Calculated properties

With r²SCAN+U, we obtain for TiV9O25 (P2_1/m) (remark: the magnetic order is undecided) a total magnetic moment per atom of 0.0 μB/atom.
With r²SCAN+rVV10, we obtain for La2MgPd2 (P4/mbm) a theoretical band-gap energy of 0.0 eV.
Calculations on an AgCoSbTe3(010) slab (P2_1) (without spin polarization) with r²SCAN+rVV10 yield a surface energy per unit area of 0.5 J m-2.
Calculations on Cu2AlTe3 (Imm2) with r2SCAN yield a total magnetic moment per atom of 0.0 μB/atom.
With r2SCAN, we obtain for ScAsO3 (Pnma) a ρ of 4.68 g/cm³, a decomposition energy (negative if stable) of 80 meV/atom and a cohesive energy of 5.57 eV atom⁻¹.
Calculations on CaScAl3O7 (P2_1/c) with HSE06 yield a formation enthalpy of -3.2 eV atom⁻¹.
With r2SCAN, we obtain for the (130) surface of Hf12O23 (Cm) a surface energy per unit area of 1.1 J m-2.
Calculations on an ordered Mg0.5Cd0.5As2(311) slab (F222) with r2SCAN (remark: may be polar) yield a surface energy per unit area of 0.6 J m-2.